Computed values

Q: What does PBE+D3(BJ) give for Al4TeSe2S in P3 (+2% biaxial strain in the (0001) plane, other dimensions held)?
A: The ⟨dNN⟩ is 2.452 angstrom, the distance from sulfur to the closest atom in its first coordination shell is 2.313 angstrom and the largest S–ligand distance in the first coordination shell is 2.359 angstrom.